Task: estimate the r2SCAN meta-GGA result for CuAu-I-type Ga2SbAs (remark: doubtful: it includes the strain energy of another functional's geometry).
Answer: mixing enthalpy with respect to F-43m GaSb and F-43m GaAs 34.13 meV/atom

Task: estimate the DFT-LDA result for cubic Ga4SbAs3 (space group P-43m) (remark: doubtful: it includes the strain energy of another functional's geometry).
Answer: mixing enthalpy with respect to F-43m GaSb and F-43m GaAs 23.01 meV/atom